First-principles data

We ran r2SCAN+rVV10 on CdSb2 (space group P43212) and found that its per-atom electron population of the occupied Cd(4d) states is 10, its normalized first moment of the occupied Cd 4d projected density of states about the VBM is -8.58 eV, its per-atom electron population of the occupied Sb(5s) states is 1.7, its normalized first moment of the occupied Sb 5s projected density of states about the VBM is -9.09 eV, its per-atom electron population of the occupied Sb(5p) states is 3.7 and its normalized first moment of the occupied Sb 5p projected density of states about the VBM is -2.32 eV.

We ran HSE06 on BiIn3Te6 (space group P21/m) and found that its computed bandgap is 0.24 eV.

When FrCuNpSe3 (space group Cmcm) is calculated with r2SCAN+rVV10, the normalized first moment of the occupied Se 4p projected density of states about the VBM is -2.30 eV.

When Rh5In7 (space group I4mm) is calculated with r2SCAN, the ρλ product along the least favorable axis is 30.2 ×10⁻¹⁶ Ω m².

We ran r2SCAN+rVV10 on Rb2NpCl4F2 (space group C2/m) and found that its computed minimum direct band gap is 1.85 eV.

When Zr3PdPt2In2Ga (space group Amm2) is calculated with r2SCAN, the per-atom electron population of the occupied In(5s) states is 1.1, the occupied In 5s band center relative to the Fermi level is -6.58 eV, the per-atom electron population of the occupied In(5p) states is 2.4, the occupied In 5p band center relative to the Fermi level is -3.17 eV, the per-atom electron population of the occupied Ga(4s) states is 1.1 and the occupied Ga 4s band center relative to the Fermi level is -7.35 eV.

When NaGdCu6O8 (space group Pm-3) is calculated with r2SCAN+U, the E_above_hull is 20 meV per atom and the crystal density is 6.68 g/cm^3.

We ran r2SCAN on Fe2Rh3 (space group P-3m1) and found that its D(E_F) is 0.79 per eV per atom.

We ran r2SCAN on SrPdGa2Ge (space group Cmcm) and found that its per-atom electron population of the occupied Pd(4d) states is 9.3, its occupied Pd 4d band center relative to the Fermi level is -3.53 eV, its per-atom electron population of the occupied Ga(4s) states is 1.2, its occupied Ga 4s band center relative to the Fermi level is -6.36 eV, its per-atom electron population of the occupied Ga(4p) states is 2.2 and its occupied Ga 4p band center relative to the Fermi level is -3.49 eV.

When RbNaNpO4 (space group I4mm) is calculated with r2SCAN, the DOS effective mass m_d* of the conduction band is 7.4 m0, the effective density of states at the conduction band edge at 300 K is 5e+20 cm^-3, the energy of the next same-spin conduction band above the lowest conduction band is 0.00 eV, the m_dh* is 42 m0, the valence band effective density of states N_v at 300 K is 6.8e+21 cm^-3 and the valence-band separation E_v1 − E_v2 within the VBM spin channel is 0.53 eV.

We ran r2SCAN+rVV10 on BaGa2Se4 (space group I422) and found that its Bader partial charge averaged over Ba sites is 1.51 e, its Bader partial charge averaged over Ga sites is 1.08 e and its Bader partial charge averaged over Se sites is -0.92 e.

We ran r2SCAN+rVV10 on C10H13N3O7 (space group P21) and found that its hole eff. mass (a direction) is 5.6 m0 and its effective hole mass parallel to b is 24 m0.